Within HSE06, the Ga-Si pair (Ga_Hf–Si_Hf) in HfZrO4 [Pc] (an ordered alloy) (remark: the host may rearrange around Ga_Hf–Si_Hf(+2); another spin is within 0.1 eV) is found to have a net spin moment (charge +2) of 3 μB.
Br hopping between interstitial positions in AlN (q=+1) was studied in r2SCAN (remark: In r2SCAN another form that isn't compact lies up to 0.2 eV below the one that the barrier counts from; this method missed its lab check), where its migration barrier (in all three dimensions) equals 1.67 eV.
Within r2SCAN+rVV10, the (110) facet of Eu3Al2As4 [C2/c] (terminated by Eu over As) is found to have a moment within spheres of topmost atoms (Eu) of 6.89 μB.
Within r2SCAN+rVV10, the (0001) surface of TlTmTe2 [R-3m] (ending in half a plane of Tl over Te) is found to have an outer atoms move out from slab middle (Tl) of -0.38 Å.
Ba hopping between interstitial positions in BaTe2 [I4/mcm] (ion charge: 2, path: the easiest) was studied in r2SCAN+rVV10 on a learned potential's paths, where its migration barrier equals 0.15 eV.
Within HSE06, a vacancy on the Si sublattice in orthorhombic SiP2 [Pbam] (site 4h at 0.19 0.77 0.5) is found to have a transition level above valence band (-1/-2) of 1.83 eV and a transition level below conduction band (-1/-2) of 0.05 eV.
As vacancy in SrZn2(AsO4)2 [P21/c] (site 4e at 0.45 0.7 0.06) was studied in DD-RSH-CAM, where its transition level above valence band (-3/-5) equals 7.02 eV and its transition level below conduction band (-3/-5) equals 0.68 eV.
Within HSE06, the (101) facet of Li2CuW2O8 [P-1] (terminated by Li over O and O, from the bulk band edges) is found to have an ionization energy of 7.46 eV.